DFT results

r²SCAN run on Ni2AuGa, (100) thin film, about 9 Å thick (on the ordered crystal's own axes) finished: near-Fermi-level density of states (DOS, window half-width ≈ 0.2 eV) = 0.583 states/eV per atom
HSE run on InCrO3 in R-3, point defect H_{i}×, 40-atom cell, from the pure elements (remark: doubtful: it includes the strain energy of another functional's geometry) finished: formation enthalpy = 1.60 eV
r²SCAN run on MnCoFePt5Pd2Ni2 in Pm finished: total magnetic moment per atom = 1.09 μ_B/atom
GGA-PBEsol run on wurtzite InP in P63mc, Ni substituting for In, 1 in 18 (remark: doubtful) finished: substitution energy E_sub = 1.39 eV
r²SCAN run on Ta3O7F in Cmmm, (010) surface, 16.0 Å film finished: conduction band minimum below the vacuum level = 3.04 eV
optB88-vdW run on Sr2IrRh4Sb3 in P-4m2 finished: near-Fermi-level density of states (DOS, window half-width ≈ 0.4 eV) = 0.712 states/eV per atom
r2SCAN+SOC run on Pb4Sn3S5Se2 in Cm, neutral S-on-Pb antisite (site 1 of 4), 42-atom cell, from the pure elements (remark: doubtful: it includes the strain energy of another functional's geometry) finished: formation enthalpy = 1.76 eV
DD-r2SCANH run on HfZrPtSe6 in Cm, point defect Cr_{Pt}, 16.7% Cr (remark: doubtful: the cells may differ in a second way, such as a distortion that only some of them made, so their differences needn't come from the stated change) finished: calculated largest eigenvalue gap in the neighborhood of the Fermi level = 0.832 eV
HSE run on PdCrO4 in I41md, (110) surface, 8.9 Å film (remark: doubtful) finished: calculated band gap = 1.20 eV
PET-MAD-S 1.6 (machine-learned potential) run on Al4Hf2ZrC6 in R3m, point defect N_{C} (site 2 of 6), 1 in 24 finished: substitution energy E_sub = -3.35 eV
HISS run on YMnC2 in P63/mmc, (11-20) surface, 8.4 Å film finished: total magnetic moment per atom = 0.80 μ_B/atom
HSE run on M-type gadolinium orthotantalate in C2/c, point defect Bi_{Ta}, 1 in 4 (remark: doubtful: it includes the strain energy of another functional's geometry) finished: substitution energy E_sub = 8.35 eV